{"formula": "(10-10) hexagonal CaPt2Si surface", "sg": "P6_222, hexagonal", "xc": "r2SCAN", "γ_surf [J/m²]": 1.40}